First-principles data

formula  symmetry  case  method  remark  result  experimental value
α-arsenic tritelluride  C2/m  -  r2SCAN+D3(BJ)  doubtful  hole mass (harmonic mean over directions) 0.155 m_e  hole mass = 0.5 m_e
tetragonal Na$_{2}$ZnSiSe$_{4}$  I$\bar{4}$  under an applied pressure of 2 GPa  vdW-DF  -  hole mass (harmonic mean over directions) 0.548 m_e  -
PbTi4O9  C2  -  r2SCAN+rVV10  -  hole mass (harmonic mean over directions) 3.029 m_e  -
rhombohedral HgZnS$_{2}$  R3m  -  DFT-r2SCAN  -  hole mass (harmonic mean over directions) 0.261 m_e  -
triclinic C$_{8}$H$_{10}$N$_{14}$O$_{4}$  P$\bar{1}$  (001) biaxial strain, ε = +2%  rVV10  -  hole mass (harmonic mean over directions) 2.414 m_e; energy relative to the unstrained cell 0.721 meV/atom; mean in-plane stress, positive in tension 0.524 GPa  -
orthorhombic NaGaSe$_{2}$  Ibam  using the AgGaSe$_{2}$ cell parameters  HSE06+D3  doubtful  hole mass (harmonic mean over directions) 0.589 m_e  -
C2N2S  Pbca  -  rVV10  -  hole mass (harmonic mean over directions) 2.606 m_e  -
triclinic C$_{6}$H$_{14}$As$_{4}$O$_{4}$Te$_{2}$  P$\bar{1}$  -  rVV10  -  hole mass (harmonic mean over directions) 1.473 m_e; shear modulus (Hill average) 2.97 GPa; Young's modulus (Hill average) 7.95 GPa; Poisson's ratio (Hill average) 0.340  -
monoclinic Rb$_{2}$LaYTe$_{4}$  P2/m  -  vdW-DF-cx  -  hole mass (harmonic mean over directions) 0.392 m_e  -
cubic aluminum nitride  F$\bar{4}$3m  applied [110]–[001] shear of +1.5%  DFT-r2SCAN  -  hole mass (harmonic mean over directions) 0.685 m_e; energy relative to the unstrained cell 1.454 meV/atom; shear stress 2.979 GPa  -
rhombohedral LaYScAlO$_{6}$  R3  uniaxially strained by -1.5% along [11$\bar{2}$0]  DFT-PBEsol  doubtful  hole mass (harmonic mean over directions) 1.802 m_e  -
monoclinic AgGaSO  Pc  P1-ordered, unlike-pair fraction 50%  r2SCAN+D4  -  hole mass (harmonic mean over directions) 1.712 m_e; median energy of the optical transitions 6.237 eV  -
orthorhombic Cd$_{2}$SeS  Pmc2$_{1}$  -  DFT-PBEsol  -  hole mass (harmonic mean over directions) 0.250 m_e; median energy of the optical transitions 4.761 eV  -
C3H5NS2  P-1  at 4.5 GPa  DFT-r2SCAN  -  hole mass (harmonic mean over directions) 0.963 m_e  -
trigonal zirconium molybdate  P$\bar{3}$m1  uniaxially strained by +1% along [1$\bar{1}$00]  r2SCAN+D3(BJ)  doubtful: it relaxed to a cell whose proportions differ from the given one's by over 8%  hole mass (harmonic mean over directions) 2.573 m_e; energy relative to the unstrained cell 0.292 meV/atom; uniaxial stress, positive in tension 0.599 GPa  -
rhombohedral Mg$_{3}$Be$_{2}$Se$_{4}$Te  R3m  -  rMGGAC  -  hole mass (harmonic mean over directions) 0.525 m_e  -
KMgAsO4  I-4  -  WC  -  hole mass (harmonic mean over directions) 6.129 m_e  -
rhombohedral ZnHfO$_{3}$  R3c  -  TASK  doubtful  hole mass (harmonic mean over directions) 3.149 m_e  -
hexagonal WMo$_{2}$Se$_{6}$  P$\bar{6}$m2  (0001) biaxial strain, ε = -3%  rev-vdW-DF2  -  hole mass (harmonic mean over directions) 0.763 m_e; energy relative to the unstrained cell 27.11 meV/atom; mean in-plane stress, positive in tension -7.075 GPa  -
monoclinic C$_{4}$H$_{2}$N$_{4}$S$_{4}$  C2/c  under an applied pressure of 6 GPa  rVV10  doubtful  hole mass (harmonic mean over directions) 2.609 m_e  -
trigonal CaVAsO$_{6}$  P312  -  DFT (LDA)  doubtful  hole mass (harmonic mean over directions) 4.228 m_e  -
rhombohedral Hf$_{2}$PtS$_{6}$  R$\bar{3}$  -  TASK  doubtful  hole mass (harmonic mean over directions) 0.662 m_e  -
trigonal InSbSe$_{3}$  P3m1  -  DFT (LDA)  doubtful: the gap is so narrow that the bands may be inverted  hole mass (harmonic mean over directions) 0.337 m_e  -
tetragonal CsAuC$_{2}$  P4$_{2}$/mmc  -  TM  doubtful  hole mass (harmonic mean over directions) 0.840 m_e  -
cubic Ba$_{3}$PbO$_{5}$  P$\bar{4}$3m  -  DFT (LDA)  doubtful  hole mass (harmonic mean over directions) 0.889 m_e  -
C13H12N2O2  P-1  +0.8% biaxial strain in the (001) plane  r2SCAN+D3(BJ)  -  hole mass (harmonic mean over directions) 4.347 m_e; energy relative to the unstrained cell 0.020 meV/atom; mean in-plane stress, positive in tension 0.086 GPa  -
AgHg2AlS4  I-42m  -  DFT-r2SCAN  doubtful  hole mass (harmonic mean over directions) 1.106 m_e  -
monoclinic C$_{2}$H$_{6}$Hg  P2$_{1}$/c  under an applied pressure of 2 GPa  r2SCAN+rVV10  doubtful  hole mass (harmonic mean over directions) 1.820 m_e  -
rhombohedral Ba$_{2}$TlNbO$_{6}$  R$\bar{3}$  uniaxially strained by -0.8% along [0001]  DFT (LDA)  doubtful  hole mass (harmonic mean over directions) 0.703 m_e  -
β-tin monoselenide  -  +3% equibiaxial strain in (001), other strain components zero  DFT-r2SCAN  -  hole mass (harmonic mean over directions) 0.124 m_e  unstrained SnSe (orthorhombic, distorted NaCl, Pnma): hole mass = 0.15 m_e
Ga5Al3P6As2  Cm  -  DFT-PBEsol  -  hole mass (harmonic mean over directions) 0.232 m_e  -
orthorhombic chlorine azide  Cmc2$_{1}$  under an applied pressure of 1 GPa  r2SCAN+D3(BJ)  -  hole mass (harmonic mean over directions) 6.869 m_e  -